First-principles data

A15 Mo$_{3}$Ge | r2SCAN | bulk modulus: 253 GPa
Nb3B2 (P4/mbm), dilute Ru solute | r2SCAN | heat of solution of Ru: -0.07 eV | heat of solution of Ru at saturation: 0.44 eV | change of volume by one atom of Ru: -4.7 Å³
Nb$_{2}$Ni$_{3}$Ga (P6$_{3}$/mmc) | r2SCAN | net moment: 0.44 μB/atom
cation-ordered wurtzite Zn$_{3}$WN$_{4}$ | HSE06 | net moment: 0.00 μB/atom
Sc$_{6}$Os$_{7}$Al$_{16}$ (Fm-3m) | r2SCAN | volume: 16.2 Å³/atom
CdZn$_{2}$ (Fm-3m) | r2SCAN | volume: 19.9 Å³/atom
Er$_{2}$Mo$_{2}$C$_{3}$ (C2/m), (20-1)-oriented surface | RPBE | adsorption energy of CO by RPBE: -2.11 eV
LaRh$_{2}$Sn$_{4}$ (Pnma) | r2SCAN | density: 8.93 g/cm³ | energy above competing phases: -10 meV/atom | cohesive energy: 4.66 eV/atom | states at Fermi level: 0.31 per eV per atom
GeSiTe3 (P-1) | HSE06 | computed band gap: 1.58 eV
Cd2Si2As3P (C2), (101) surface | r2SCAN | surface energy: 0.68 J/m2
Sr2Ag2Al (Fdd2), (311) surface | r2SCAN | surface energy: 0.69 J/m2
Ni$_{9}$O$_{10}$ (P-1) | r2SCAN+U+rVV10 | bulk modulus: 195 GPa
BiInO$_{2}$ (R-3m) | r2SCAN+rVV10 | bulk modulus: 129 GPa
NaSr$_{3}$TaO$_{6}$ (R-3c) | r2SCAN | net moment: 0.00 μB/atom
Sb3TeI4Cl3 (P3m1) | vdW-DF3-opt2 | density: 4.62 g/cm³ | energy above competing phases: 37 meV/atom
Zn2MnTa2O8 (C2/c) | r2SCAN+rVV10 | density: 7.59 g/cm³ | energy above competing phases: 4 meV/atom | cohesive energy: 6.07 eV/atom
TaMo$_{2}$O$_{6}$ (P4$_{2}$nm), (110)-oriented surface | r2SCAN+U+rVV10 | ionization energy: 5.63 eV
La$_{2}$Pt$_{6}$Sn (R-3m), no spin | r2SCAN | bulk modulus: 159 GPa
Ni$_{4}$Os$_{3}$ (I4/mmm) | r2SCAN | mean energy of a set of vacancies: 1.81 eV
Sr$_{5}$Nb$_{4}$O$_{15}$ (P-3c1), (10-16)-oriented surface | r2SCAN | surface energy: 1.04 J/m2
Ca$_{2}$NiCoN$_{2}$ (P4$_{2}$/mnm) | r2SCAN | energy of formation: -0.73 eV/atom
Al$_{7}$Ti$_{8}$NbN$_{16}$ (P-1) | r2SCAN | density: 5.07 g/cm³ | energy above competing phases: 210 meV/atom | cohesive energy: 6.11 eV/atom | states at Fermi level: 0.32 per eV per atom
InSn$_{2}$Ge$_{4}$Te$_{8}$ (P-1), (111)-oriented surface | RPBE | adsorption energy of whole H2O in RPBE: -0.09 eV
IrPSe (P2$_{1}$3), He interstitial | r2SCAN | change of the cell's net moment with one He atom added: 0.00 μB